Computed values

| Formula | Space group | Method | Hole effective mass (harmonic mean over directions) [m_0] | Voigt–Reuss–Hill shear modulus [GPa] | E_VRH [GPa] | C11 [GPa] | C12 [GPa] |
|---|---|---|---|---|---|---|---|
| Cs3NbO4 | I-42m | r²SCAN | 2.704 | 5.86 | 16.45 | 37.70 | 22.42 |